Lu2BiAsO8 [#5], +2.4% (001) biaxial strain; DFT (r2SCAN) (remark: doubtful: the cells may differ in a second way, such as a distortion that only some of them made, so their differences needn't come from the stated change); low-frequency dielectric constant: 16.8